First-principles data

a-InGaZnO4 (low density, 5.24 g/cc), O atom (neighbours Ga at 1.87 Å (which has 4 O), Zn at 1.89 Å (4 O), In at 2.12 Å (5 O)), defect-free, quenched sample 1, 1 eV broadening, energy scale calibrated to ZnO's measured peak by LAK with a full core hole on r2SCAN geometries (remark: not checked against measurements; a learned potential made the glass) -> maximum cross-section σ_max of the 1st of 2 O K-edge absorption peaks 0.93 Mb, absolute height of the 2nd of 2 peaks in the oxygen K-edge absorption spectrum 0.83 Mb